r2SCAN+rVV10 gives (cyclopentadienyl)tris(dimethylamido)hafnium adsorbed on a full inhibitor layer of isopropanol (bound by iPrOH → C3H7O* + ½ H2; 3.8 per nm²), less one molecule per cell, on bare ruthenium(0001) (1.57 nm² cell) a shortest C–Ru distance between the molecule and the surface (C in the molecule, Ru in the surface) of 2.17 Å, a height of the precursor Hf atom above the topmost heavy atom of the undisturbed layer of 0.7 Å and a net Bader charge of the adsorbed molecule of -0.35 e.